Crystal, Space group, System, Method, Remark, Result
gaseous FeCp(CO)2, -, name: dicarbonyl(cyclopentadienyl)iron, ωB97M-V without VV10//ωB97X-D3(BJ), -, μ_tot 2.06 D
gas-phase reaction [AlMe2(OH)]2 → 2 AlMe2(OH), -, -, r2SCAN-D4//PBE0-D3(BJ), not checked against measurements, Δ_dissH(298 K) 234.3 kJ/mol
V_O near the Al2O3/Al0.25Ga0.75N(0001) interface, -, "3.6 Å into the amorphous Al2O3 from interface 1, the Ga face, (0001), of Al0.25Ga0.75N against Al2O3, at a site bonded to 3 Al", HSE06, one site in one model; a metastable level; includes a wider rearrangement of the stack; not converged with the cell's size; this method missed its lab check, +1/0 trap level above the Al0.25Ga0.75N valence band edge 3.03 eV; energy from the +1/0 defect transition level up to the Al0.25Ga0.75N CBM 0.69 eV; +1/0 CTL referenced to the VBM of amorphous Al2O3 3.54 eV; depth of the (+1/0) defect level below the conduction band edge of amorphous Al2O3 1.90 eV
gaseous cyclo[C(CH2CH3)(SiI3)CHCHCHCH], -, 10 Pa in 100 Pa of N2, unimolecular rate theory on ωB97M-V//PBE0-D3(BJ), this method missed its lab check on main-group rates; faster routes may be missing, log10 of an upper bound on the total one-step unimolecular decomposition rate in s⁻¹ at 100 °C -17.3; log10 of an upper bound on the total one-step unimolecular decomposition rate in s⁻¹ at 200 °C -9.2; log10 of an upper bound on the total one-step unimolecular decomposition rate in s⁻¹ at 300 °C -4.0; log10 of an upper bound on the total one-step unimolecular decomposition rate in s⁻¹ at 400 °C -0.3; minimum possible temperature for the overall single-step unimolecular decomposition rate to reach 0.01 s⁻¹ 350 °C
added hydrogen atom in amorphous Ti42Si8N50, -, "in one cell, at the most stable site, with nearby atoms Ti 1.91, Ti 1.94, Ti 2.16 Å away, without zero-point energy", RPBE on rescaled r2SCAN geometries, not checked against measurements; a learned potential made the glass, dissolution energy per atom from gaseous H2 at the most stable site -0.51 eV
Ag at the Σ5 (210)[001] symmetric tilt grain boundary in fcc Rh, -, "substituting for Rh, 3.1 solute atoms per nm²", LAK + Landauer transport, the same calculation in r2SCAN missed its lab check on pure metals' clean boundaries; may not be converged, ΔRA relative to the clean boundary 0.106 fΩ m²; RA product 0.408 fΩ m²; average reflection probability R 49.1 %; ballistic Landauer conductance per unit area 1.206 ×10¹⁵ S/m²
low-cristobalite SiO2(101) (single-silanol coverage: 4.9 nm⁻²), -, "band of the O-H stretch of hydrogen-bonded OH bonded to Mo (one mode per cell) at the reacting site after the step O-MoCl4* + H2O → O-MoCl3(OH)* + HCl (earlier: MoCl5 binds at O-H and loses Cl as HCl), 1.6 nm² cell", PBEsol, such values missed their lab check in r2SCAN+rVV10; the product may have lower forms, ν̃_harm 2578 cm-1
monoclinic HfO2, P21/c, "Al on Hf's site next to interstitial H, charge +1, spin 1/2, about C1 symmetry, nucleus: Hf with 7 O at 2.01 to 2.29 Å, 2.13 Å from the atom with the most spin", PBEsol on HSE06 geometries, "a lower, rearranged state exists; the isotropic part lacks core polarization", isotropic hyperfine coupling constant of ¹⁷⁷Hf -15.7 MHz; ¹⁷⁷Hf dipolar HFC A_dip (A∥ = A_iso + 2A_dip) -0.71 MHz
"clean, unfunctionalized surface of amorphous Al2O3", -, "reaction MoOCl4 → MoOCl3* + Cl*, 1.11 nm² cell, gas at 10 Pa", transition-state theory on HSE06-D3(BJ)//r2SCAN+rVV10, r2SCAN+rVV10 missed its lab check on sticking probabilities; one patch of a glass that a learned potential made; the adsorbed molecule has a nearly broken bond, Arrhenius activation energy of the reaction from the adsorbed state at 250 °C 1.16 eV; log10 of the rate constant from the adsorbed state in s⁻¹ at 250 °C 1.7
rhombohedral antimony telluride, "R-3m, no. 166", point defect Cr(Sb), r2SCAN+rVV10, -, "Q_Bader(Cr), q = 0 1.02 e"
gas-phase reaction TeH(NHMe) → Te + MeNH2, -, -, transition-state theory on r2SCAN-D4//PBE0-D3(BJ), not checked against measurements; the products need a change of spin, log10 of the high-pressure-limit rate constant in s⁻¹ at 200 °C -2.0; log10 of the high-pressure-limit rate constant in s⁻¹ at 300 °C 0.7; log10 of the high-pressure-limit rate constant in s⁻¹ at 400 °C 2.5
gaseous NHBr, -, name: bromohydridonitrogen, ωB97X-D3(BJ), -, vibrational zero-point energy 0.331 eV
Al3Nb (niobium trialuminide), "I4/mmm, no. 139", "anti-site disordering, D022 structure, long-range order parameter 0.75, where 1 is ordered and 0 random", PBEsol, -, minimum Nb–Nb nearest-neighbor distance 2.73 Å; minimum interatomic distance r_min for Nb-Al pairs 2.66 Å; minimum Al–Al nearest-neighbor distance 2.66 Å
(110) surface of RuAl with 1.0 terrace Br per nm², -, "etch step *Al + *Br → AlBr(g) (the Al is an adatom, and takes Br from the terrace), 1.00 nm² cell", RPBE//r2SCAN+rVV10, not checked against measurements; its electronic state is in doubt; r2SCAN+rVV10's magnetism here may be an artefact, ΔE_rxn including desorption of the products 2.24 eV; surface reaction energy before product desorption -0.36 eV; product desorption energy 2.60 eV
HCHO/Ir(211), -, -, r2SCAN+rVV10//rev-vdW-DF2, the same calculation in rev-vdW-DF2 missed its lab check on binding energies, harmonic free energy of adsorption at 10 Pa and 200 °C -0.77 eV; harmonic free energy of adsorption at 10 Pa and 300 °C -0.52 eV; harmonic free energy of adsorption at 10 Pa and 400 °C -0.27 eV
gas-phase dissociative electron attachment e⁻ + V(NEtMe)2 → V(NEtMe)⁻ + NEtMe, -, -, B2GP-PLYP-D3(BJ)//ωB97X-D3(BJ), not checked against measurements, thermochemical threshold at 0 K 2.76 eV